DFT (PBEsol) run on C5 Hf8 in R-3m, No. 166, Ta_Hf defect (3-fold site), 12.5% Ta (remark: doubtful: the average over energy may be far from the value at the Fermi level itself, and can even change the other way) finished: mean density of states in a window of roughly ±0.4 eV centred on EF = 0.332 states/eV per atom